{"formula": "gaseous c-Si5H10", "case": "name: cyclopentasilane", "xc": "binary-encounter-Bethe (BEB) theory on G0W0 levels//ωB97X-D3(BJ)", "remark": "not checked against measurements", "σ_ion (total, electron impact, 10 eV) [Å²]": 0.134, "σ_ion (total, electron impact, 12 eV) [Å²]": 1.52, "σ_ion (total, electron impact, 15 eV) [Å²]": 5.30, "σ_ion (total, electron impact, 20 eV) [Å²]": 11.3, "σ_ion (total, electron impact, 30 eV) [Å²]": 18.6, "σ_ion (total, electron impact, 50 eV) [Å²]": 22.4}
{"formula": "the reaction HCOOH* + I* → HCOO* + HI* on Mo(321) precovered with 5.4 I per nm²", "case": "1.11 nm² cell", "xc": "optB88-vdW//rev-vdW-DF2", "remark": "the same calculation in rev-vdW-DF2 missed its lab check on clean surfaces' barriers; the layer rearranges into a higher form than its reference, and a lower one may exist; the path's real top is probably higher; only an estimate, as no saddle converged", "activation energy relative to the separately adsorbed reactants [eV]": 0.61, "E_a,rev (from separately adsorbed products) [eV]": 0.32}
{"formula": "bare amorphous Al2O3", "case": "one impact of a neutral 15 eV Ar atom, incident along the normal, on a line that passes 0.79 Å from O 0.6 Å below the top and 0.88 Å from Al 1.2 Å below the top, slab at 0 K, depths below the host's highest atom, negative above it", "xc": "r2SCAN molecular dynamics", "remark": "the total energy wasn't well conserved; one trajectory, not a mean; a learned potential made the glass", "kinetic energy of the impinging particle at a simulation time of 70.8 fs [eV]": 1.51, "kinetic energy of the impinging particle at a simulation time of 93.1 fs [eV]": 1.57, "kinetic energy of the impinging particle at a simulation time of 117.1 fs [eV]": 1.56}
{"formula": "Si(100)-(2×1), with one H on each dimer atom", "case": "reaction Si-H* + GaEt3 → Si-Et* + GaHEt2 (ligand's swap with surface hydrogen), 1.18 nm² cell", "xc": "r2SCAN+rVV10", "remark": "its k-points omit Γ, so the gap may be too wide", "slab LUMO energy relative to vacuum after the reaction step (any gaseous product removed) [eV]": -3.37}